[PBEsol+D3(BJ)] zinc-blende cadmium selenide (F4̄3m), +2.4% biaxial strain parallel to (111): hole effective mass mh* harmonically averaged over directions = 0.227 m₀ [experimental value: unstrained CdSe (P63mc): hole mass 0.6 m_e]